{"compound": "Mo1 Re1 S4", "space_group": "C2/m", "system": "sheet, 2-layer-thick film", "method": "optB88-vdW", "cleavage energy [J/m2]": 0.50}
{"compound": "Mo2 Ti1(010) surface", "space_group": "Fmmm", "system": "film thickness 4.6 Å", "method": "r²SCAN+rVV10", "work function Φ [eV]": 4.61}
{"compound": "As1 Ga1 In2 Sb2", "space_group": "P3m1", "system": "tellurium-on-antimony substitution (Te_Sb) (next to 1 Ga and 3 In), 1-in-8 replacement", "method": "MACE-MPA-0 (machine-learned potential)", "substitutional energy [eV]": -0.26}
{"compound": "Al2 As1 In1 P2(100) surface", "space_group": "Imm2", "system": "film thickness 4.0 Å", "method": "GGA-PBEsol", "mean nearest-neighbor separation [Å]": 2.357, "slab thickness between the outermost nuclei [Å]": 2.632, "minimum nearest-neighbour distance [Å]": 2.295}
{"compound": "Na2 O1 Sb2 Ti2", "space_group": "I4/mmm", "method": "r²SCAN+rVV10", "electronic density of states near the Fermi level (within about 0.4 eV) [states/eV per atom]": 0.444}
{"compound": "bismuth telluride", "space_group": "R-3m", "system": "sheet, 2-layer-thick film", "method": "PBE+D3(BJ)", "directional harmonic mean hole mass ⟨1/mh*⟩⁻¹ [m₀]": 0.273}
{"compound": "beta-tin nitride(0001) surface", "system": "film thickness 6.9 Å", "method": "GGA-PBEsol", "γ_surf [J/m2]": 1.38}
{"compound": "rutile vanadium dioxide(100) surface", "system": "film thickness 11.3 Å", "method": "GGA-PBEsol", "electronic density of states near the Fermi level (within about 0.2 eV) [states/eV per atom]": 0.465, "near-EF spin polarization [%]": 84.65, "maximum atom-resolved spin moment [μB]": 1.245}
{"compound": "Ge4 H1", "system": "sheet", "method": "LAK", "electron affinity [eV]": 3.68}
{"compound": "manganese phosphide(100) surface", "space_group": "Pnma", "system": "film thickness 7.7 Å", "method": "CHGNet 0.3.0 (machine-learned potential)", "γ_surf [J/m2]": 1.26}
{"compound": "Ti2CN", "space_group": "R-3m", "system": "Se substituting for N, 14.3% Se", "method": "GGA-PBEsol", "electronic density of states near the Fermi level (within about 0.4 eV) [states/eV per atom]": 0.338}
{"compound": "HfMoN2", "space_group": "P-6m2", "method": "GGA-PBE", "elastic constant C13 [GPa]": 159.0, "elastic constant C33 [GPa]": 602.0, "elastic constant C44 [GPa]": 173.3, "isotropic Poisson ratio (VRH)": 0.241, "polycrystalline P-wave velocity [km s⁻¹]": 6.810, "transverse acoustic velocity vT in polycrystalline form [km s⁻¹]": 3.979}
{"compound": "ordered In₀.₂₅Ga₀.₅Al₀.₂₅Sb", "space_group": "P3m1", "method": "GGA-PBEsol", "remark": "without LO-TO splitting", "top zone-centre optical mode [cm⁻¹]": 312}
{"compound": "platinum ditelluride", "space_group": "P-3m1", "method": "rev-vdW-DF2", "remark": "doubtful", "electronic density of states near the Fermi level (within about 0.4 eV) [states/eV per atom]": 0.387}
{"compound": "ordered TiS₁.₅Se₀.₅", "space_group": "P3m1", "system": "neutral missing sulfur atom (v_S) (site 1 of 3), 24 atoms per supercell", "method": "LDA", "remark": "doubtful", "electronic density of states near the Fermi level (within about 0.4 eV) [states/eV per atom]": 0.465}
{"compound": "Cd1 Hg2 Te3(010) surface", "space_group": "Imm2", "system": "film thickness 20.8 Å", "method": "GGA-PBEsol", "electron affinity [eV]": 4.67}